Computed values

Crystal & Space group & System & Functional & Remark & Result \\
\hline
TaScO$_{2}$ & No. 58 & (100) plane strained biaxially by +1%, remaining dimensions unchanged & GGA-PBEsol & - & mean distance to the nearest neighbour 2.253 Å; shortest distance from O to its first shell of neighbours 2.253 Å; longest distance from O to its first shell of neighbours 2.258 Å \\
Ge$_{5}$Si & No. 156 & - & GFN1-xTB (tight binding) & - & lowest optical phonon at the zone centre (negative if imaginary) 48.45 cm⁻¹ \\
GeSiC$_{2}$ & No. 187 & under biaxial strain of +1.5% in the (0001) plane & MACE-MPA-0+D3(BJ) (machine-learned potential) & - & volume 16 Å³/atom \\
NiCo$_{3}$RuSi$_{10}$ & No. 44 & (001) plane strained biaxially by +3%, remaining dimensions unchanged & GGA-PBEsol & - & computed band gap 0.0 eV \\
BiCuOTe & No. 129 & [001] axis strained uniaxially by -1.5% & PET-OMAD-S (machine-learned potential) & - & energy relative to the unstrained cell 0.779 meV/atom; uniaxial stress, positive in tension -0.863 GPa \\
ScLiS$_{2}$ & No. 166 & - & GGA-PBEsol & - & bulk modulus 60 GPa \\
In$_{14}$Co$_{7}$Gd$_{9}$ & No. 225 & - & PBE+U & - & magnetic moment 2.1 μB/atom \\
Ge$_{2}$SiN$_{4}$ & No. 122 & under biaxial strain of -0.75% in the (100) plane & r²SCAN & - & computed smallest direct gap 3.272 eV \\
Ca2ZrTiO6 & Pmm2 & - & r²SCAN & doubtful: it includes the strain energy of another functional's geometry & formation energy -3.4 eV/atom \\
Ti$_{2}$SrSnO$_{6}$ & No. 99 & - & GGA-PBEsol & without LO-TO splitting & highest zone-center phonon 798 cm-1 \\
PbHgS2 & P3m1 & - & r2SCAN+rVV10 & - & computed smallest direct gap 1.120 eV \\
AlGaCu$_{2}$O$_{4}$ & No. 164 & - & GGA-PBE & - & density 5.510 g/cm³; mean distance to the nearest neighbour 1.902 Å; lattice constant a 2.951 Å; lattice constant c 11.50 Å; mean distance from the Ga site to its 6 nearest neighbours 1.998 Å \\